Computed values

crystal; space group; case; functional; result; observed
triclinic B2O3; P1, no. 1; -; DFT (r2SCAN); formation energy per atom -2.52 eV per atom; B2O3 (hexagonal, P3121): formation enthalpy = -1272 kJ/mol
Ni3Fe3Se8; R-3m; -; DFT (r2SCAN); formation energy per atom -0.37 eV per atom; -
Na4Mn3Si2O9; Cm; -; r2SCAN+U; volume per atom 12.9 Å³/atom; -
Ga2Zr4NbN3; R3m; -; DFT-PBE; "crystallographic density D_x 7.08 g/cm3; energy relative to competing phases 67 meV atom⁻¹; crystal binding energy relative to isolated atoms 6.46 eV per atom; density of states at the Fermi energy 0.35 per eV per atom"; -
triclinic Co4O11As2; P-1, no. 2; -; r2SCAN+U; volume per atom 10.4 Å³/atom; -
PbF4; I4/mmm; -; hybrid DFT (HSE06); calculated band gap 4.20 eV; -
orthorhombic NiCs2As2; Cmcm, no. 63; temperature: 300, doping: 20; r2SCAN's bands with HSE06's correction to the gap (with spin-orbit coupling); calculated band gap with SOC (negative for band overlap) 1.58 eV; -
orthorhombic Cu3LiSi; Cmcm, no. 63; -; derived from the RPA on formation and cohesion (on PBEsol's orbitals); ΔE_f per Li atom (RPA) -0.73 eV; -
KIrS2; R-3m; -; DFT (r2SCAN); formation energy per atom -0.88 eV per atom; -
hexagonal Zn4RbAs3; P63/mmc, no. 194; -; r2SCAN+rVV10; "crystallographic density D_x 5.30 g/cm3; energy relative to competing phases 32 meV atom⁻¹; crystal binding energy relative to isolated atoms 2.44 eV per atom"; -
rhombohedral ScCsS2; R-3m, no. 166; -; DFT-PBE; volume per atom 26.2 Å³/atom; -
CsFe2F7; Pmma; -; r2SCAN+U; volume per atom 15.7 Å³/atom; -
hexagonal LuTbCl6; P-6, no. 174; -; vdW-DF-cx; "crystallographic density D_x 4.99 g/cm3; energy relative to competing phases 24 meV atom⁻¹"; -
monoclinic LaSrI4; C2/c, no. 15; -; r2SCAN+rVV10; formation energy per atom -1.80 eV per atom; -
rhombohedral ZnFe3Mn2Ge2; R3m, no. 160; -; DFT-PBE; formation energy per atom 0.04 eV per atom; -
Ag2WSe4; I-42m; -; vdW-DF-cx; "crystallographic density D_x 6.56 g/cm3; energy relative to competing phases 135 meV atom⁻¹"; -